Calculations on the (001) surface of NiO (Fm-3m) (12.6 Å film) with GGA-PBE (remark: not the ground state) yield a total magnetic moment per atom of 0.8 μB per atom.